Au1 Sb2 Si4 (C2/m, monoclinic), -2% biaxial strain in the (001) plane
functional: HSE06 hybrid DFT
DOS near E_F (about ±0.2 eV): 0.213 states/eV per atom
E_strain: 9.448 meV per atom
average in-plane normal stress (+ tensile, − compressive): -3.633 GPa

Al3 Fe2 Pt1 (P4/mmm, tetragonal), +2% uniaxial strain along [100], other dimensions held
functional: SOGGA
DOS near E_F (about ±0.2 eV): 0.726 states/eV per atom
spin polarisation in the vicinity of the Fermi level: -47.74 %
largest local magnetic moment (spin contribution): 0.321 Bohr magnetons
E_strain: 3.619 meV per atom
uniaxial stress (tension positive): 4.757 GPa

InBi (P4/mmm)
functional: BLYP
DOS near E_F (about ±0.2 eV): 0.587 states/eV per atom

kotulskite (PdTe) (P63/mmc, hexagonal), +3.38% shear strain between [1-100] and [0001]
functional: DFT (PBEsol)
DOS near E_F (about ±0.2 eV): 0.490 states/eV per atom
Fermi velocity averaged over the Fermi surface: 6.008 10⁵ m/s
E_strain: 1.545 meV per atom
τ: 0.706 GPa

Fe1 O4 Y2 (I4/mmm, tetragonal), at 4 GPa
functional: BEEF-vdW
DOS near E_F (about ±0.2 eV): 0.307 states/eV per atom
spin polarisation in the vicinity of the Fermi level: -64.27 %
largest local magnetic moment (spin contribution): 2.304 Bohr magnetons

Al2 Ti2 W1 (C2/m, monoclinic), at 15 GPa
functional: DFT-LDA
DOS near E_F (about ±0.2 eV): 0.661 states/eV per atom

S2 Se4 Ta1 Ti2 (Cm, monoclinic), -1.5% biaxial strain in the (001) plane, other dimensions held
functional: r²SCAN+D3(BJ)
DOS near E_F (about ±0.2 eV): 0.397 states/eV per atom
E_strain: 5.215 meV per atom
average in-plane normal stress (+ tensile, − compressive): -2.643 GPa

Al3 Cr4 Ta1 (P4/mmm, tetragonal)
functional: HSE06 hybrid DFT
DOS near E_F (about ±0.2 eV): 0.266 states/eV per atom
spin polarisation in the vicinity of the Fermi level: -36.92 %
largest local magnetic moment (spin contribution): 3.260 Bohr magnetons